First-principles data

[TeO2(HO2)(OH)3]²⁻ in aqueous solution, octahedral, singlet, ligand bound by 1 O, protonated at O; ligand, in any protonation state: peroxide by B3LYP-D4/C-PCM with no outer waters → highest normal-mode frequency (harmonic) 3755 1/cm
[Ni(CHO2)(H2O)5]⁺ in aqueous solution, octahedral, triplet, ligand bound by 1 carboxyl O; ligand, in any protonation state: formate by B3LYP-D4/C-PCM with no outer waters → highest normal-mode frequency (harmonic) 3825 1/cm
[Ru(NH3)(H2O)5]³⁺ complex in water, octahedral, doublet by B3LYP-D4/C-PCM with no outer waters → highest normal-mode frequency (harmonic) 3789 1/cm
Zn(N2H4)(H2O)5²⁺ (aq), octahedral, singlet, ligand bound by 1 amine N; ligand, in any protonation state: hydrazine by B3LYP-D4/C-PCM with no outer waters → highest normal-mode frequency (harmonic) 3828 1/cm
[MoO2Cl2(OH)]²⁻ in aqueous solution, trigonal bipyramidal, doublet by B3LYP-D4/C-PCM with no outer waters → highest normal-mode frequency (harmonic) 3746 1/cm
[Ni(OH)(H2O)5]⁺ in aqueous solution, octahedral, triplet by B3LYP-D4/C-PCM with no outer waters → highest normal-mode frequency (harmonic) 3829 1/cm
aqueous [Au(CH4N2S)2]⁺, linear, singlet, ligand bound by 2 S; ligand, in any protonation state: thiourea by B3LYP-D4/C-PCM with no outer waters → highest normal-mode frequency (harmonic) 3670 1/cm
uncharged aqueous species [MoO2(C2O4)(H2O)2], distorted octahedral, singlet, ligand bound by 2 carboxyl O; ligand, in any protonation state: oxalate by B3LYP-D4/C-PCM with no outer waters → highest normal-mode frequency (harmonic) 3824 1/cm
aqueous [Sn(C6H5N3)(H2O)3]²⁺, distorted seesaw, singlet, ligand bound by 1 ring N, protonated at ring N; ligand, in any protonation state: benzotriazole by B3LYP-D4/C-PCM with no outer waters → highest normal-mode frequency (harmonic) 3813 1/cm
aqueous [La(C6H5O7)(H2O)6], tricapped trigonal prismatic, singlet, ligand bound by 3 carboxyl O, protonated at alcohol O; ligand, in any protonation state: citrate by B3LYP-D4/C-PCM with no outer waters → highest normal-mode frequency (harmonic) 3842 1/cm
water-solvated dianion C2H2O2S²⁻, singlet; ligand, in any protonation state: thioglycolate by B3LYP-D4/C-PCM with no outer waters → highest normal-mode frequency (harmonic) 3086 1/cm
aqueous [Fe(C3H4N2)(OH)(H2O)4]²⁺, octahedral, sextet, ligand bound by 1 ring N, protonated at ring N; ligand, in any protonation state: imidazole by B3LYP-D4/C-PCM with no outer waters → highest normal-mode frequency (harmonic) 3820 1/cm